First-principles data

B19 TiPd (space group Pmma) by r2SCAN meta-GGA -> local spin moment on Ti 0.69 μ_B
CdI2-type TiCl2 by r²SCAN0 -> local spin moment on Ti 1.57 μ_B